DFT results

## 6-cation-layer CeO2(111) slab (fluorite, Fm-3m) in vacuum, adsorbate-free (1 × 2) surface unit cell
r²SCAN on r²SCAN+rVV10 geometries results
remark: not checked against measurements
surface energy (mean of both faces): 0.8 J/m2
energy relative to the bulk cubic (fluorite, Fm-3m) phase: 223.4 meV per cation
magnitude of the difference between its faces' vacuum levels: 0.00 eV

## freestanding Hf0.5Zr0.5O2 membrane with (011) faces and 4 cation layers, derived from the polar oIII polymorph (Pca2_1), [001] polar axis, Hf and Zr on alternating atomic planes, adsorption of 3 H2O per face plus transfer of 1 H⁺ from the positive to the negative face in each 37 Å² cell
r²SCAN+rVV10 results
remark: not checked against measurements
surface energy (mean of both faces, relative to the crystal and free H2O at 0 K): -0.1 J/m2
energy relative to the bulk monoclinic (P21/c) phase and free H2O at 0 K: -28.0 meV per cation

## free-standing HfO2 slab (parent phase: tetragonal P42/nmc, orientation: (112), cation layers: 8), reference cell for hkl: 3.6 × 3.6 × 5.2 Å, O → NH substitutions per face: 1 per 36 Å²
one-shot HSE06 on r²SCAN+rVV10 orbitals and geometries results
remark: not checked against measurements; it may have no barrier to the lower form; only metastable
surface energy (mean of both faces, relative to the crystal and free NH3 and H2O at 0 K): 2.0 J/m2
energy relative to the bulk monoclinic (P21/c) phase and free NH3 and H2O at 0 K: 711.7 meV per cation

## free-standing wz-ZnO(0001) (bulk space group P6_3mc, thickness of 7 cation layers), 2×2 lateral cell of 36 Å², positive face decorated with OH⁻ and negative face with H⁺, 2 per face per cell
LDA on r²SCAN+rVV10 geometries results
remark: not checked against measurements
surface energy (mean of both faces, relative to the crystal and free H2O at 0 K): 0.5 J/m2
energy relative to the bulk wurtzite (P63mc) phase and free H2O at 0 K: 79.3 meV per cation
energy change from the bare film (per pair of charges put on the faces, taking up H2O, negative if favorable): -2.910 eV

## freestanding (210) film of orthorhombic TiO2 (brookite, space group Pbca) with a thickness of 4 cation layers, Miller indices referred to a 9.2 × 5.4 × 5.1 Å cell, 7 H2O adsorbed per 73 Å² surface cell on each side
r²SCAN+rVV10 results
remark: this method missed its lab check
surface energy (mean of both faces, relative to the crystal and free H2O at 0 K): -0.6 J/m2
energy change from the bare film (per H2O taken up, negative if favorable): -1.079 eV

## free-standing ZrO2 slab (parent phase: non-polar orthorhombic Pbcn, orientation: (100), cation layers: 6), reference cell for hkl: 5.0 × 5.6 × 5.2 Å, O → NH substitutions per face: 1 per 29 Å²
PBEsol on r²SCAN+rVV10 geometries results
remark: not checked against measurements; the Pbcn crystal isn't quite a minimum; it may have no barrier to the lower form; only metastable
surface energy (mean of both faces, relative to the crystal and free NH3 and H2O at 0 K): 2.3 J/m2
energy relative to the bulk monoclinic (P21/c) phase and free NH3 and H2O at 0 K: 865.0 meV per cation

## free-standing (100) film of body-centred-tetragonal AlN, space group P42/mnm, 6 cation layers thick, indexing cell 5.3 × 5.3 × 3.1 Å, surface cell 2×1, H2O coverage per face: 3 per 33 Å²
one-shot HSE06 on r²SCAN+rVV10 orbitals and geometries results
remark: the same calculation in r2SCAN+rVV10 missed its lab check
surface energy (mean of both faces, relative to the crystal and free H2O at 0 K): -1.6 J/m2
energy change from the bare film (per H2O taken up, negative if favorable): -2.233 eV

## a free-standing (100) film of 6 cation layers cut from θ (C2/m) Al2O3, indexed on a 11.8 × 2.9 × 5.6 Å cell, 2×1 cell, with 1 × (O replaced by 2 Cl) on each face per 33 Å² cell
r²SCAN+rVV10 results
remark: not checked against measurements
surface energy (mean of both faces, relative to the crystal and free HCl and H2O at 0 K): 1.2 J/m2
energy relative to the bulk α (corundum, R-3c) phase and free HCl and H2O at 0 K: 279.0 meV per cation
energy of the crystal that it was cut from relative to the bulk α (corundum, R-3c) phase: 76.9 meV per cation
energy change from the bare film (per O replaced by 2 Cl, taking up HCl and giving off H2O, negative if favorable): 0.395 eV
magnitude of the difference between its faces' vacuum levels: 0.01 eV
change in ionisation energy from the bare film (from the bulk band edge, mean of both faces): 2.55 eV